Computed values

With scalar-relativistic r2SCAN, we obtain for an isolated system of one neutral sulfur atom and one neutral niobium atom (positive sign corresponds to δ+ on Nb, lowest electronic state obtained) an electric dipole moment at an internuclear distance of 0.5 Å of -0.76 D, an electric dipole moment at an internuclear distance of 0.6 Å of -0.68 D, an electric dipole moment at an internuclear distance of 0.7 Å of 2.34 D, an electric dipole moment at an internuclear distance of 0.8 Å of 2.00 D, an electric dipole moment at an internuclear distance of 0.9 Å of -0.03 D and an electric dipole moment at an internuclear distance of 1 Å of 1.08 D.

With PBE0-D3(BJ), we obtain for gaseous BMe2(hmds) (hmds: bis(trimethylsilyl)amido) an electric dipole moment of 0.54 D, a highest occupied molecular orbital (HOMO) energy of -7.02 eV, a computed HOMO-LUMO separation of 6.72 eV, an E_ZPE of 809.5 kJ mol⁻¹, a standard entropy S° at 298 K of 585 J/(mol K) and a harmonic frequency of the mode with the highest IR intensity of 1334 cm-1.

With ωB97M-V without VV10//ωB97X-D3(BJ), we obtain for gaseous 2-C5F8 (name: octafluoro-2-pentyne) a μ of 0.04 D and a mean electronic polarisability at zero frequency of 10.1 Å^3.

With PBE0-D3(BJ), we obtain for gaseous WH5 an electric dipole moment of 1.26 D, a highest occupied molecular orbital (HOMO) energy of -6.58 eV, a computed HOMO-LUMO separation of 4.07 eV, an E_ZPE of 92.6 kJ mol⁻¹, a standard entropy S° at 298 K of 267 J/(mol K) and a harmonic frequency of the mode with the highest IR intensity of 1966 cm-1.

With ωB97M-V without VV10//ωB97X-D3(BJ), we obtain for gaseous SiF2 (name: silicon difluoride) a μ of 1.28 D and a mean electronic polarisability at zero frequency of 4.29 Å^3.

Calculations on gaseous MoCl5(SH) (name: pentachloro(sulfanyl)molybdenum) with ωB97M-V without VV10//ωB97X-D3(BJ) yield a μ of 2.10 D.

Calculations on gaseous SeH(SMe) (name: hydrido(methanethiolato)selenium) with ωB97M-V without VV10//ωB97X-D3(BJ) yield a μ of 1.53 D.

Calculations on gaseous Ru(OC6H5)(dmpd) (dmpd: 2,4-dimethylpentadienyl) with ωB97X-D3(BJ) yield a dipole moment μ of 3.59 D.

Calculations on gaseous [Mg(nPr)2]2 with PBE0-D3(BJ) yield an electric dipole moment of 0.05 D, a highest occupied molecular orbital (HOMO) energy of -5.93 eV, a computed HOMO-LUMO separation of 5.47 eV, an E_ZPE of 970.2 kJ mol⁻¹, a standard entropy S° at 298 K of 649 J/(mol K) and a harmonic frequency of the mode with the highest IR intensity of 3073 cm-1.

Calculations on an isolated system of one neutral hydrogen atom and one neutral neon atom (positive sign corresponds to δ+ on Ne, lowest electronic state obtained) with scalar-relativistic r2SCAN yield an electric dipole moment at an internuclear distance of 2 Å of 0.22 D, an electric dipole moment at an internuclear distance of 2.2 Å of 0.13 D and an electric dipole moment at an internuclear distance of 2.4 Å of 0.07 D.

Calculations on gaseous InMe2(O2CH) with PBE0-D3(BJ) yield an electric dipole moment of 1.50 D, a highest occupied molecular orbital (HOMO) energy of -7.76 eV, a computed HOMO-LUMO separation of 7.21 eV, an E_ZPE of 248.8 kJ mol⁻¹, a standard entropy S° at 298 K of 405 J/(mol K) and a harmonic frequency of the mode with the highest IR intensity of 1630 cm-1.

With ωB97X-D3(BJ), we obtain for gaseous Si2Cl6 a dipole moment μ of 0.00 D.